compound & space group & case & theory & remark & result \\
\hline
unimolecular decomposition of Mo(O)HCl(g) to MoHCl(g) and O(g) & - & - & PBE0-D3(BJ)//ωB97X-D3(BJ) & not checked against measurements & ΔE$_{diss}$(0 K) 6.41 eV \\
amorphous In-Ga-Zn oxide (In:Ga:Zn = 3:1:1) & - & O atom (bonded to 3 In; 2.85 Å from the defect) at an O vacancy (charge +2; the missing O was bonded to 2 In, 1 Ga and 1 Zn; nearest metals Zn at 2.1 Å, In at 2.5 Å, In at 2.5 Å, Ga at 2.7 Å and In at 3.5 Å) & r2SCAN & such values missed their lab check; a learned potential made the glass; includes a lasting rearrangement of the glass & C_Q (e²qQ/h) of ¹⁷O 6.09 MHz; quadrupolar asymmetry 0.31 \\
amorphous Si$_{42}$C$_{10}$O$_{64}$ cell representing H-free SiOC with 9 at.% C & - & one Ar atom, one amorphous cell, at its Si7O7 ring bottleneck, nearest atom 2.26 Å from the center in the gas-free matrix, minimum penetrant–matrix distance Ar–O 2.60 Å & r2SCAN+rVV10 & not checked against measurements; the glass is a bond-switching model & E$_{a}$ for permeation (highest transition state on the easiest route through the glass vs. the free gas) 1.03 eV; E$_{TS}$ − E$_{min}$ for diffusion (TS: highest point of the easiest path through the glass, min: lowest-energy site) 1.30 eV; ΔE$_{ZPE}$ for the barrier to permeation 0.03 eV \\
substitutional W_Zr defect at the (010) 180° domain wall of Pca2_1 ZrO$_{2}$ & - & Pbca-like wall, tetragonal mode reversed, polar layers in registry, charge state +2, defect at (0, 0, 0) in the nonpolar parent cell, one defect per 54 Å² of wall, wall motion with O passing through the cation plane & r2SCAN+rVV10 & not checked against measurements & domain-wall motion barrier without the defect, for the same wall area 0.656 eV \\
Al-terminated θ-CuAl2(110) / 3 atomic planes of Ta-terminated rock-salt TaN(111) / Al-terminated θ-CuAl2(110) junction & - & written from the bottom layer up, lattice-matched with 3:7:3 surface cells, strains up to 2.1%, close-packed rows misoriented by 17° at the lower interface and 17° at the upper & r2SCAN & an idealized interface; a layer is distorted or partly rebuilt & interface distance d$_{int}$ between TaN and the top CuAl$_{2}$ 2.07 Å; shortest interfacial N-Al distance, TaN to top CuAl$_{2}$ 3.37 Å; shortest interfacial N-Cu distance, TaN to top CuAl$_{2}$ 3.21 Å; shortest interfacial Ta-Al distance, TaN to top CuAl$_{2}$ 2.61 Å; shortest interfacial Ta-Cu distance, TaN to top CuAl$_{2}$ 2.63 Å \\
amorphous MoO3 with 4.1 OH per nm² (a model of molybdenum's native oxide) & - & inhibitor layer of trimethoxy(propyl)silane (bound by Si(nPr)(OMe)3 → SiC5H13O2* + CH3O*), 1.46 nm² cell & HSE06-D3(BJ)//r2SCAN+rVV10 & r2SCAN+rVV10 missed its lab check on layers' densities and losses; not fully relaxed; one patch of a glass that a learned potential made; the reference surface relaxed to a lower form & differential reaction energy per molecule between coverages of 0.7 and 1.4 nm⁻² -0.99 eV; differential reaction energy per molecule between coverages of 1.4 and 2 nm⁻² -0.33 eV \\
monoclinic HfO2 & P21/c & C on O's site next to interstitial H, on the O site with 3 Hf neighbours at a mean 2.08 Å, net spin 1 μB at charge +2 and 0 μB at charge +1 & HISS & it has rearranged away from the named sites; one charge is never the lowest (negative U); the host also self-traps holes; such values missed their lab check & emission FWHM at 0 K for hole capture in charge state +1 0.57 eV \\
gas-phase reaction Bi(OMe)3 → BiH(OMe)2 + HCHO & - & - & transition-state theory on ωB97M(2)//PBE0-D3(BJ) & not checked against measurements & log10 k∞ (s⁻¹) at 200 °C -6.2; log10 k∞ (s⁻¹) at 300 °C -2.8; log10 k∞ (s⁻¹) at 400 °C -0.4 \\
Mo–La pair (neutral atoms, isolated) & - & lowest-energy state found, μ > 0 for La(δ+) polarity & scalar-relativistic r2SCAN & - & dipole moment at a separation of 1.4 Å 1.05 D; dipole moment at a separation of 1.5 Å 1.20 D; dipole moment at a separation of 1.6 Å 1.39 D; dipole moment at a separation of 1.8 Å 1.99 D; dipole moment at a separation of 2 Å 4.04 D; dipole moment at a separation of 2.2 Å 4.26 D \\
gas-phase reaction Ti(NEt2)4 → Ti(NHEt)(NEt2)3 + C2H4 & - & - & r2SCAN-D4//PBE0-D3(BJ) & not checked against measurements & one-step activation enthalpy at 298 K 249.1 kJ mol⁻¹ \\
HfSiO4 & I41/amd & interstitial H, in its lowest form at each charge & r2SCAN & not checked against measurements & relaxation volume in charge state +1 with the Fermi level at the valence band maximum 1.8 Å3; V$_{rel}$ (q = +1, E$_{F}$ = CBM) 5.8 Å3; strain derivative of the defect formation energy, dE_f/dε, for biaxial tension in the (001) plane, q = +1, E$_{F}$ at the VBM -40 meV/%; strain derivative of the defect formation energy for uniaxial stress along [100] (tensile strain positive), charge state +1, E$_{F}$ at the VBM, minimum over defect orientations -51 meV/%; maximum strain derivative of the defect formation energy over orientations, uniaxial tension along [100], charge state +1, Fermi level at the VBM 13 meV/% \\
initially clean InP(110) with 2.0 adsorbed HF molecules per nm² & - & 1.47 nm² supercell & rev-vdW-DF2//r2SCAN+rVV10 & a rebuilt layer, which a real surface needn't reach; r2SCAN+rVV10 missed its lab check on level shifts & ΔE$_{vac}$ vs. the unmodified surface (referenced to the potential deep in the slab) -0.16 eV \\
wurtzite Al$_{0.630}$Sc$_{0.370}$N, 180° domain wall, (21$\bar{3}$0) wall plane & - & IDB* inversion domain boundary, kinks every 2½ unit cells, wall step by motion of these kinks, one realization of random disorder on 216 sites & r2SCAN+rVV10 & not checked against measurements & domain-wall energy 199 mJ/m² \\
HCl adsorbed on clean Ge(100)-p(2×2) with tilted dimers, 6.3 molecules nm⁻² & - & removal of one surface atom as GeCl2(g), 1.28 nm² supercell & r2SCAN+rVV10 & not checked against measurements; a rebuilt layer, which a real surface needn't reach; an upper bound & removal energy at the easiest site found, with any ligands taken from the surface 1.05 eV \\
3C-SiC:P (F-43m, 1.56% of C sites, [P] = 7.6×10²⁰ cm⁻³) & - & periodic charge-neutral doping, pristine r2SCAN lattice constants, SOC not included & TASK on r2SCAN geometries & not checked against measurements & rigid-band Fermi level above the CBM of the pristine host at the same electron density 0.450 eV; electronic density of states at E$_{F}$ from the undoped band structure, rigidly filled with the same number of conduction electrons 2.7e+21 per eV per cm³ \\
bare Mo(110) & - & reaction [C6H17N2Si]* + Mo(C6H6)2 → [C6H17N2Si]Mo(C6H6)* + C6H6 at a full inhibitor layer of bis(dimethylamino)dimethylsilane (bound by SiMe2(NMe2)2 → SiC6H17N2* + ½ H2; 2.0 per nm²), 1.54 nm² cell, gas at 10 Pa & transition-state theory on rev-vdW-DF2//r2SCAN+rVV10 & not checked against measurements; a spectator ligand has slipped on or left its metal; a structure isn't fully relaxed; from a constrained structure, not a true saddle; with estimated vibrations & log₁₀ of the net reaction rate per surface site (s⁻¹) at 150 °C, side reactions ignored -24.4; log₁₀ of the net reaction rate per surface site (s⁻¹) at 250 °C, side reactions ignored -19.2; log₁₀ of the net reaction rate per surface site (s⁻¹) at 350 °C, side reactions ignored -15.9 \\
2H-MoS$_{2}$ & P6$_{3}$/mmc, no. 194 & indium replacing molybdenum & DD-RSH-CAM & a lower state may be missing; this method missed its lab check on levels & zero-phonon line (ZPL) for electron capture at q = 0 1.03 eV; E$_{rel}$ (e⁻ capture at q = 0) 0.01 eV; E$_{em}$ (radiative e⁻ capture, initial charge 0) 1.02 eV; FWHM at 300 K of the luminescence from electron capture by a centre of charge 0 0.06 eV \\
a-InGaZnO (In:Ga:Zn = 1:1:4) & - & Zn atom (bonded to 4 O; 3.59 Å from the defect) at an O vacancy holding one H (charge +1; as H on metal; the missing O was bonded to 4 Zn; nearest metals Zn at 2.1 Å, Zn at 2.3 Å, Zn at 2.4 Å, Zn at 2.6 Å and Zn at 3.3 Å) & LAK on r2SCAN geometries & such values missed their lab check; a learned potential made the glass; includes a lasting rearrangement of the glass & ⁶⁷Zn C_Q -22.9 MHz \\
clean Ru(0001) single-crystal surface & - & ordered monolayer of the phosphonic acid C4H11O3P (R-PO(OH)2 → RPO3H* + ½ H2, R = butyl), molecules packed at 3.17 per nm², 1 to a cell & rev-vdW-DF2 & this kind of calculation missed its lab check; such changes were mostly too negative & ΔΦ -2.14 eV \\
ferroelectric LiNbO$_{3}$ & R3c, no. 161 & germanium replacing lithium & HSE06 & this charge state isn't settled & minimum Ge–O interatomic distance in charge state +3 1.88 Å; Ge off-site displacement, q = +3 0.16 Å; minimum Ge–O interatomic distance in charge state +1 2.22 Å; Ge off-site displacement, q = +1 0.09 Å \\
SiCl$_{3}$OH bound to the silicon-terminated (10$\bar{1}$1) face of hexagonal-phase MoSi$_{2}$ & - & - & optB88-vdW//rev-vdW-DF2 & the same calculation in rev-vdW-DF2 missed its lab check & adsorption energy (negative values indicate binding) -0.66 eV; formation energy relative to H$_{2}$O(g), SiH$_{4}$(g), HCl(g) and H$_{2}$(g) -4.06 eV \\
Be–Sr pair (neutral atoms, isolated) & - & lowest electronic state found, relative to the separated-atom limit & scalar-relativistic r2SCAN & not checked against measurements & potential energy of interaction with the atoms 1.4 Å apart 9.844 eV; potential energy of interaction with the atoms 1.5 Å apart 7.294 eV; potential energy of interaction with the atoms 1.6 Å apart 5.532 eV; potential energy of interaction with the atoms 1.8 Å apart 3.293 eV; potential energy of interaction with the atoms 2 Å apart 1.978 eV; potential energy of interaction with the atoms 2.2 Å apart 1.238 eV \\
interstitial H in amorphous In-Ga-Zn oxide (In:Ga:Zn = 2:1:1) & - & charge -1, with H bonded to Zn at 1.72 Å, Zn at 1.81 Å, In at 2.07 Å, and 2.43 Å from the nearest O & r2SCAN & a learned potential made the glass; this method's wavenumbers just missed their lab check & highest-frequency H vibrational mode (harmonic) 1320 1/cm; Bader charge of H -0.46 e \\
4H-SiC & P63mc & Bi on Si's site, 4H polytype, hexagonal (h) Si site, charge +1, no free-carrier scattering, 1e20 defects/cm³, averaged over directions & PBEsol (partly with r2SCAN force constants) + T-matrix and Boltzmann transport & the same calculation in r2SCAN missed its lab check on dopants that give free carriers; from a small supercell, whose images affect the defect strongly & lattice thermal conductivity κ$_{L}$ at 300 K in the mass-only approximation for defect scattering 127 W m⁻¹ K⁻¹ \\
beta-Si$_{3}$N$_{4}$ & - & hydrogen–carbon defect pair ($\mathrm{H_{i}}$–$\mathrm{C_{Si}}$), charge +1, atom: N with 1 C at 1.37 Å and 2 Si at 1.82 Å, 1.4 Å from the defect & HSE06 ΔSCF on r2SCAN geometries & such values missed their lab check & N 1s core-level shift relative to the same site in the perfect crystal 2.05 eV; ΔE$_{B}$(N 1s) relative to the perfect-crystal N site average 2.15 eV \\
Sc-site Al at the commensurate Al$_{3}$Sc(111)/TaN(0001) heterointerface, with TaN in the WC structure type and N-terminated & - & TaN strained -1.6% and -1.6% to fit a 1:4 surface-cell match at 0°, antisite density one per 0.87 nm² & RPBE & the same calculation in r2SCAN missed its lab check; an idealized interface, with no sites tried inside the TaN; the conductor would break within itself first; the fracture surfaces are metastable & Rice–Wang ΔW$_{sep}$ per antisite atom (Al$_{3}$Sc fracture surface, < 0 embrittling) 0.16 eV \\
amorphous In-Ga-Zn oxide (In:Ga:Zn = 2:1:3) & - & In atom (neighbours O at 2.08, 2.10, 2.14, 2.19 and 2.20 Å; nearest metal In at 3.13 Å; 2.27 Å from the defect) at an O vacancy (charge +1; the missing O was bonded to 2 In and 1 Zn; nearest metals In at 2.1 Å, In at 2.3 Å, Zn at 2.3 Å, In at 3.0 Å and In at 3.2 Å) & LAK on r2SCAN geometries & not checked against measurements; a learned potential made the glass; the isotropic part lacks core polarization; this form is never the stable one in HSE06 & A$_{iso}$(¹¹⁵In) 21.8 MHz; principal ¹¹⁵In hyperfine coupling constant of least magnitude 13.1 MHz; ¹¹⁵In A-tensor principal value (middle by absolute value) 14.6 MHz; largest-magnitude eigenvalue of the In-115 hyperfine matrix 37.8 MHz \\
HfZrO4 & Pc & vacancy of O, polar orthorhombic phase, Hf and Zr in alternate (001) planes, charge +2, on the O site with 2 Hf at 2.04 to 2.14 Å and 1 Zr at 2.17 Å, atom: O with 2 Hf at 2.09 to 2.10 Å and 1 Zr at 2.25 Å, 2.4 Å from the defect & r2SCAN & - & ground-state Bader charge of O -1.35 e; shift in the QTAIM atomic charge of O from its value in the defect-free crystal -0.03 e \\
the gas-phase dissociation CuCl(py)⁻ → Cu(py)⁻ (as loosely held pieces) + Cl & - & py: pyridine & ωB97M-V//ωB97X-D3(BJ) & not checked against measurements & dissociation energy D_0 5.03 eV \\
vacuum-separated ZrO$_{2}$ (001) slab containing 7 cation planes and constructed from the tetragonal structure (space group P42/nmc) & - & indices defined for lattice constants 3.6, 3.6, 5.2 Å, nothing adsorbed & one-shot HSE06 on r2SCAN+rVV10 orbitals and geometries & this method missed its lab check; the k-mesh can miss a band edge & bulk-referenced ionization potential (average of the two surfaces) 8.86 eV \\
am-Al$_{2}$O$_{3}$ with a surface OH concentration of 7.2 per nm² & - & N atom (in C12H31N4W; bonded to 2 C and W; accepting an H bond from O) of reacted W(NtBu)2(NMe2)2 (turned into C12H31N4W (with H from the slab, on O)), adsorbed at a surface density of 0.45 × 10¹⁴ per cm² & r2SCAN ΔSCF on r2SCAN+rVV10 geometries & its lab check passed, but had no case like this; one small patch, and a learned potential made the glass; the surface is metastable, as it has a lower form; other products may be lower & N 1s core-electron binding energy (CEBE) from the adsorbate-free substrate's vacuum level on a scale anchored to one measured line 403.46 eV \\
amorphous In-Ga mixed oxide with a molar In-to-Ga ratio of 1:5 & - & O atom (bonded to 1 In and 2 Ga; 2.83 Å from the defect) at interstitial H (charge -1; as H on metal; nearest metals Ga at 1.5 Å, Ga at 2.8 Å, Ga at 3.1 Å, Ga at 3.3 Å and In at 3.4 Å) & r2SCAN & such values missed their lab check; a learned potential made the glass; usually not the lowest form at this charge & C_Q (e²qQ/h) of ¹⁷O 4.74 MHz; quadrupolar asymmetry 0.33 \\